First-principles data

Calculations on Mn incorporated on the Ga sublattice neighboring a missing N atom in wurtzite gallium(III) nitride (space group P6₃mc, No. 186) (charge +3, spin 2, about Cs symmetry, nucleus: Ga with 4 N at 1.93 to 1.99 Å, 3.12 Å from the atom with the most spin, mean of 2 alike) with r²SCAN on HSE06 geometries yield a ⁶⁹Ga quadrupole coupling constant of 13.6 MHz and an integrated spin magnetization in the atom's Voronoi volume of 0.011 electrons.